Cu2LaZr (P4/mmm) was studied in r2SCAN, where its ε2 at 0.5 eV excluding the intraband (Drude) term equals 44, its ε2 at 0.75 eV excluding the intraband (Drude) term equals 40, its ε2 at 1 eV excluding the intraband (Drude) term equals 27, its ε2 at 1.25 eV excluding the intraband (Drude) term equals 20, its ε2 at 1.5 eV excluding the intraband (Drude) term equals 17 and its ε2 at 2 eV excluding the intraband (Drude) term equals 15.
Cu4Ge4Sc2Zr (Immm) was studied in r2SCAN, where its ε2 at 3 eV excluding the intraband (Drude) term equals 18 and its ε2 at 5 eV excluding the intraband (Drude) term equals 10.
CaLaPd8B2 (P6/mmm) was studied in r2SCAN, where its ε2 at 0.5 eV excluding the intraband (Drude) term equals 80, its ε2 at 0.75 eV excluding the intraband (Drude) term equals 44, its ε2 at 1 eV excluding the intraband (Drude) term equals 27, its ε2 at 1.25 eV excluding the intraband (Drude) term equals 21, its ε2 at 1.5 eV excluding the intraband (Drude) term equals 20 and its ε2 at 2 eV excluding the intraband (Drude) term equals 16.
Within r2SCAN, BiMg6Rh5 (Immm) is found to have an ε2 at 0.5 eV excluding the intraband (Drude) term of 69, an ε2 at 0.75 eV excluding the intraband (Drude) term of 52, an ε2 at 1 eV excluding the intraband (Drude) term of 45, an ε2 at 1.25 eV excluding the intraband (Drude) term of 36, an ε2 at 1.5 eV excluding the intraband (Drude) term of 26 and an ε2 at 2 eV excluding the intraband (Drude) term of 16.
Within r2SCAN, Pd2Zn2In (P4/mbm) is found to have an ε2 at 3 eV excluding the intraband (Drude) term of 9.8 and an ε2 at 5 eV excluding the intraband (Drude) term of 7.2.
Sc6RhSe2 (P-62m) was studied in r2SCAN, where its ε2 at 0.5 eV excluding the intraband (Drude) term equals 60, its ε2 at 0.75 eV excluding the intraband (Drude) term equals 42, its ε2 at 1 eV excluding the intraband (Drude) term equals 28, its ε2 at 1.25 eV excluding the intraband (Drude) term equals 32, its ε2 at 1.5 eV excluding the intraband (Drude) term equals 25 and its ε2 at 2 eV excluding the intraband (Drude) term equals 15.
Ca3Ir2Zn3 (Cmcm) was studied in r2SCAN, where its ε2 at 3 eV excluding the intraband (Drude) term equals 9.5 and its ε2 at 5 eV excluding the intraband (Drude) term equals 4.6.
Pt5Y2Zn5 (Pmmm) was studied in r2SCAN, where its ε2 at 3 eV excluding the intraband (Drude) term equals 8.2 and its ε2 at 5 eV excluding the intraband (Drude) term equals 6.9.
BaPdSn6 (P4/mmm) was studied in r2SCAN, where its ε2 at 0.5 eV excluding the intraband (Drude) term equals 64, its ε2 at 0.75 eV excluding the intraband (Drude) term equals 49, its ε2 at 1 eV excluding the intraband (Drude) term equals 31, its ε2 at 1.25 eV excluding the intraband (Drude) term equals 33, its ε2 at 1.5 eV excluding the intraband (Drude) term equals 34 and its ε2 at 2 eV excluding the intraband (Drude) term equals 28.
Within r2SCAN, MgPd2In (Fm-3m) is found to have an ε2 at 3 eV excluding the intraband (Drude) term of 5.2 and an ε2 at 5 eV excluding the intraband (Drude) term of 5.5.
La8P3S5 (R-3m) was studied in r²SCAN+rVV10, where its ε2 at 3 eV excluding the intraband (Drude) term equals 4.9 and its ε2 at 5 eV excluding the intraband (Drude) term equals 6.1.
Al8Ir2Mo (Immm) was studied in r2SCAN, where its ε2 at 3 eV excluding the intraband (Drude) term equals 16 and its ε2 at 5 eV excluding the intraband (Drude) term equals 15.
AgBa2O6Te (Fm-3m) was studied in r2SCAN, where its ε2 at 0.5 eV excluding the intraband (Drude) term equals 1.6, its ε2 at 0.75 eV excluding the intraband (Drude) term equals 3.6, its ε2 at 1 eV excluding the intraband (Drude) term equals 2.6, its ε2 at 1.25 eV excluding the intraband (Drude) term equals 1.6, its ε2 at 1.5 eV excluding the intraband (Drude) term equals 4.3 and its ε2 at 2 eV excluding the intraband (Drude) term equals 1.8.
Hf4RuIr3 (I4/mmm) was studied in r2SCAN, where its ε2 at 0.5 eV excluding the intraband (Drude) term equals 157, its ε2 at 0.75 eV excluding the intraband (Drude) term equals 67, its ε2 at 1 eV excluding the intraband (Drude) term equals 30, its ε2 at 1.25 eV excluding the intraband (Drude) term equals 19, its ε2 at 1.5 eV excluding the intraband (Drude) term equals 17 and its ε2 at 2 eV excluding the intraband (Drude) term equals 15.
MoS6Ta2 (C2/m) was studied in r²SCAN+rVV10, where its ε2 at 3 eV excluding the intraband (Drude) term equals 4.9 and its ε2 at 5 eV excluding the intraband (Drude) term equals 9.6.
NiPdPtRh (I-4m2) was studied in r2SCAN, where its ε2 at 0.5 eV excluding the intraband (Drude) term equals 110, its ε2 at 0.75 eV excluding the intraband (Drude) term equals 89, its ε2 at 1 eV excluding the intraband (Drude) term equals 72, its ε2 at 1.25 eV excluding the intraband (Drude) term equals 56, its ε2 at 1.5 eV excluding the intraband (Drude) term equals 43 and its ε2 at 2 eV excluding the intraband (Drude) term equals 28.
Bi2PtRh (P-3m1) was studied in r2SCAN, where its ε2 at 3 eV excluding the intraband (Drude) term equals 13 and its ε2 at 5 eV excluding the intraband (Drude) term equals 6.6.
InVZn2 (P4/mmm) was studied in r2SCAN, where its ε2 at 3 eV excluding the intraband (Drude) term equals 18 and its ε2 at 5 eV excluding the intraband (Drude) term equals 13.
Cu6Y2Zn (P-3m1) was studied in r2SCAN, where its ε2 at 3 eV excluding the intraband (Drude) term equals 7.7 and its ε2 at 5 eV excluding the intraband (Drude) term equals 6.1.
GeIr2La4 (I-42d) was studied in r2SCAN, where its ε2 at 3 eV excluding the intraband (Drude) term equals 14 and its ε2 at 5 eV excluding the intraband (Drude) term equals 8.1.
N2ScZr (R-3m) was studied in r2SCAN, where its ε2 at 0.5 eV excluding the intraband (Drude) term equals 0.39, its ε2 at 0.75 eV excluding the intraband (Drude) term equals 1.4, its ε2 at 1 eV excluding the intraband (Drude) term equals 2.3, its ε2 at 1.25 eV excluding the intraband (Drude) term equals 1.6, its ε2 at 1.5 eV excluding the intraband (Drude) term equals 1.1 and its ε2 at 2 eV excluding the intraband (Drude) term equals 0.47.
Within r2SCAN, FeNbTa (I4mm) is found to have an ε2 at 3 eV excluding the intraband (Drude) term of 21 and an ε2 at 5 eV excluding the intraband (Drude) term of 15.
Within r2SCAN, BaNi5 (P6/mmm) is found to have an ε2 at 3 eV excluding the intraband (Drude) term of 11 and an ε2 at 5 eV excluding the intraband (Drude) term of 6.0.
NiPt2Rh (Cmmm) was studied in r2SCAN, where its ε2 at 3 eV excluding the intraband (Drude) term equals 11 and its ε2 at 5 eV excluding the intraband (Drude) term equals 5.0.